DFT results

the study of doping limits (r2SCAN, against HSE06's band edges) gives Si2(CN2)N2 in Aea2 an n-type Fermi-level limit below E_C of 0.85 eV.
r2SCAN, harmonic predicts that ThGe2 in Cmcm, no. 63 has a lowest zone-center optical phonon frequency from r2SCAN (imaginary modes shown as negative) of -54 1/cm, a highest Γ-point phonon frequency without LO-TO splitting (r2SCAN) of 214 1/cm, an ω_min at cell-doubling q-points (r2SCAN, negative if imaginary) of -71 1/cm, a wavenumber of the largest imaginary mode at the r²SCAN level (written as negative, 0 if absent) of -71 1/cm and a highest r2SCAN phonon frequency of 223 1/cm.
r2SCAN+rVV10 gives the (10-5) facet of As2O3 in P21, no. 4 (remark: perhaps lowered by a distortion) a surface energy of 0.41 J/m^2.
r2SCAN+U gives spinel CoCr2O4 a crystal density of 5.18 g cm⁻³ and a decomposition energy (negative if stable) of -81 meV/atom. As measured, CoCr2O4 (Fd-3m) has a density of 5.14 g/cm³ (cubic).